Simulation summary

At the r²SCAN level, GeSi₇ (R3m) shows a modulus of elasticity in shear of 67 GPa and a Young's modulus of 163 GPa.
At the r²SCAN level, the (105) surface of Mn2Rh (I4/mmm) shows a specific surface energy of 1.97 J/m^2.
According to r2SCAN+U, MgCrF₆ (R3̄) has a K_0 of 28 GPa.
At the r²SCAN level, a (1 1 0) slab of Cu2Sb-type MnAlGe shows a specific surface energy of 1.27 J/m^2.
At the HSE06+D3 level, Cd₃ZnTe₄ (I4̄2m) shows a magnetization M of 0.00 μB per atom.
At the r²SCAN level, ZrTi2S (Cmcm) shows a formation energy of -0.97 eV atom⁻¹.
According to r2SCAN+U+rVV10, GdCuO2 (R-3m) has a modulus of elasticity in shear of 31 GPa and a Young's modulus of 86 GPa.
At the r2SCAN+rVV10 level, a (202̄1) slab of BaCa₂P₂ (P3̄m1) shows a specific surface energy of 0.76 J/m^2.
According to r2SCAN+U, a (0 1 1) slab of β-NiC₂O₄ has an ionisation energy of 7.50 eV.
At the rev-vdW-DF2 level, C₂ONCl (P1̄) shows a cell volume per atom of 17.6 Å3/atom.
According to r2SCAN+rVV10, a (1 0 1) slab of RbNaPbO₃ (Cmcm) has a specific surface energy of 0.69 J/m^2.
At the PBEsol+DMFT at 600 K with a fixed double counting, paramagnetic level, Ti₂CuIn (I4/mmm) shows an energy gap from paramagnetic DMFT of 0.0 eV, a DMFT mass enhancement of 1.40, a DMFT electronic specific heat coefficient per formula unit of 14.6 mJ/(mol K²), a maximum instantaneous local moment along a single axis (DMFT) of 1.71 μ_B and a largest PM-state long-lived site magnetic moment along one axis calculated with DMFT of 0.42 μ_B.
According to r²SCAN, LiNiO2 (C2/m) has a K_0 of 140 GPa.
According to r²SCAN, LaScSi (I4/mmm) has a cell volume per atom of 25.7 Å3/atom.
According to r2SCAN+rVV10, C₅H₁₁PN₂F₄ (P1̄) has a formation energy of -0.70 eV atom⁻¹.
According to r²SCAN, ZrCoSi (Pnma) has a modulus of elasticity in shear of 96 GPa and a Young's modulus of 241 GPa.
At the r2SCAN+U level, Ca₂YMn₃O₉ (Pnma) shows a density of 4.96 g/cm³, a decomposition energy (negative if stable) of -3 meV atom⁻¹ and a N(E_F) of 0.13 per eV per atom.
At the evGW0 level, GeSe₂ (Ibam) shows a computed band-gap energy of 2.18 eV. In the lab, GeSe2 (amorphous) shows an optical gap of 2.1 eV (298 K).
According to r2SCAN+rVV10, MgCdSn2As4 (I-4) has a modulus of elasticity in shear of 25 GPa and a Young's modulus of 65 GPa.
At the r²SCAN level, TeSeO₄ (Ima2) shows a magnetization M of 0.00 μB per atom.
According to diffusion Monte Carlo on cohesion (with LDA's fixed nodes, against r2SCAN), Li₂Ca₄Si₄O₁₃ (P1̄) has a cohesive energy correction ΔE_coh from diffusion quantum Monte Carlo of 0.01 eV atom⁻¹.
At the AFQMC on cohesion (with the RPA's size correction) level, Y₂O₂Te (I4/mmm) shows a cohesive energy from auxiliary-field quantum Monte Carlo of 6.603 eV atom⁻¹ and a relative correlation contribution to the cohesive energy of 29 %.
At the r²SCAN level, Ni5GeAs (P4/mmm) shows a K_0 of 192 GPa.
At the r2SCAN+rVV10 with independent particles and HSE06's gap, at long wavelengths level, SrICl (Pnma) (gap: HSE06, wavelength: 589, thickness: 500) shows a long-wavelength refractive index (IPA) of 1.84 and a zero-frequency birefringence at the independent-particle level of 0.014.